First-principles data

CoPtP (P4/nmm) was studied in DFT-r2SCAN, where its states at the Fermi level per eV per atom of its element (Co 3d) equals 0.50, its states at the Fermi level per eV per atom of its element (Pt 5d) equals 0.074 and its states at the Fermi level per eV per atom of its element (P 3p) equals 0.096.
palladium tetrafluoride (PdF₄) (Cmce) was studied in r2SCAN+rVV10, where its states at the Fermi level per eV per atom of its element (Pd 4d) equals 0.60 and its states at the Fermi level per eV per atom of its element (F 2p) equals 0.32.
Within DFT-r2SCAN, Y₆FeSn₂ (P6̄2m) is found to have a states at the Fermi level per eV per atom of its element (Y 4d) of 0.33, a states at the Fermi level per eV per atom of its element (Fe 3d) of 0.20, a states at the Fermi level per eV per atom of its element (Sn 5s) of 0.005 and a states at the Fermi level per eV per atom of its element (Sn 5p) of 0.12.
Within DFT-r2SCAN, La₂Fe₃Co (R3̄m) is found to have a states at the Fermi level per eV per atom of its element (La 5d) of 0.52, a states at the Fermi level per eV per atom of its element (La 4f) of 0.096, a states at the Fermi level per eV per atom of its element (Co 3d) of 0.50 and a states at the Fermi level per eV per atom of its element (Fe 3d) of 0.88.
LaPtCuIn₂ (P4/nmm) was studied in DFT-r2SCAN, where its states at the Fermi level per eV per atom of its element (La 5d) equals 1.18, its states at the Fermi level per eV per atom of its element (La 4f) equals 0.12, its states at the Fermi level per eV per atom of its element (Pt 5d) equals 0.33, its states at the Fermi level per eV per atom of its element (Cu 3d) equals 0.13, its states at the Fermi level per eV per atom of its element (In 5s) equals 0.062 and its states at the Fermi level per eV per atom of its element (In 5p) equals 0.72.
Within DFT-r2SCAN, SrMg₃Ir (Pm3̄m) is found to have a states at the Fermi level per eV per atom of its element (Sr 4d) of 0.86 and a states at the Fermi level per eV per atom of its element (Ir 5d) of 0.14.
YScCu (Pnma) was studied in DFT-r2SCAN, where its states at the Fermi level per eV per atom of its element (Y 4d) equals 0.73, its states at the Fermi level per eV per atom of its element (Sc 3d) equals 0.76 and its states at the Fermi level per eV per atom of its element (Cu 3d) equals 0.058.
ScCoRu (Imma) was studied in DFT-r2SCAN, where its states at the Fermi level per eV per atom of its element (Sc 3d) equals 0.34, its states at the Fermi level per eV per atom of its element (Co 3d) equals 0.44 and its states at the Fermi level per eV per atom of its element (Ru 4d) equals 0.50.
ScRu₂Ga (P4/mmm) was studied in DFT-r2SCAN, where its states at the Fermi level per eV per atom of its element (Sc 3d) equals 0.20, its states at the Fermi level per eV per atom of its element (Ru 4d) equals 1.25, its states at the Fermi level per eV per atom of its element (Ga 4s) equals 0.021 and its states at the Fermi level per eV per atom of its element (Ga 4p) equals 0.18.
Mg₂Ag₃ (C2/m) was studied in DFT-r2SCAN, where its states at the Fermi level per eV per atom of its element (Ag 4d) equals 0.026.
Within DFT-r2SCAN, In₂GaF₈ (C2/m) is found to have a states at the Fermi level per eV per atom of its element (In 5s) of 0.29, a states at the Fermi level per eV per atom of its element (In 5p) of 0.036, a states at the Fermi level per eV per atom of its element (Ga 4s) of 0.020, a states at the Fermi level per eV per atom of its element (Ga 4p) of 0.033 and a states at the Fermi level per eV per atom of its element (F 2p) of 0.027.
Within DFT-r2SCAN, SmRhSi₃ (I4mm) is found to have a states at the Fermi level per eV per atom of its element (Sm 5d) of 0.32, a states at the Fermi level per eV per atom of its element (Rh 4d) of 0.28 and a states at the Fermi level per eV per atom of its element (Si 3p) of 0.22.
Pr₂Cr₃Co₁₄ (R3̄m) was studied in DFT-r2SCAN, where its states at the Fermi level per eV per atom of its element (Pr 5d) equals 0.47, its states at the Fermi level per eV per atom of its element (Cr 3d) equals 1.18 and its states at the Fermi level per eV per atom of its element (Co 3d) equals 1.00.
Within DFT-r2SCAN, Ba₃Rh₄Cu₂ (C2/m) is found to have a states at the Fermi level per eV per atom of its element (Ba 5d) of 0.21, a states at the Fermi level per eV per atom of its element (Rh 4d) of 0.80 and a states at the Fermi level per eV per atom of its element (Cu 3d) of 0.15.
Mg₂CuSi (Amm2) was studied in DFT-r2SCAN, where its states at the Fermi level per eV per atom of its element (Cu 3d) equals 0.065 and its states at the Fermi level per eV per atom of its element (Si 3p) equals 0.51.
Zr₂Pd₄Zn₃ (C2/m) was studied in DFT-r2SCAN, where its states at the Fermi level per eV per atom of its element (Zr 4d) equals 0.74, its states at the Fermi level per eV per atom of its element (Pd 4d) equals 0.15 and its states at the Fermi level per eV per atom of its element (Zn 3d) equals 0.008.